Computed values

At the LAK on r2SCAN geometries level, an O atom (bonded to 3 Ga; 3.43 Å from the defect) at an O vacancy holding one H (charge +1; as H on metal; the missing O was bonded to 2 Ga and 1 Zn; nearest metals Ga at 1.7 Å, Ga at 2.2 Å, Zn at 2.7 Å, Ga at 2.9 Å and Ga at 3.5 Å) in amorphous 1:4:1 indium-gallium-zinc oxide (remark: such values missed their lab check; a learned potential made the glass) shows a quadrupole coupling C_Q of ¹⁷O of 4.78 MHz.
According to r2SCAN with semicore states, an O atom (bonded to 3 Ga at 1.82 to 1.96 Å) in non-crystalline In-Ga oxide of metal composition In:Ga = 1:5 (pristine, quenched model 3) (remark: such values missed their lab check; a learned potential made the glass) has a quadrupole coupling C_Q of ¹⁷O of 5.01 MHz.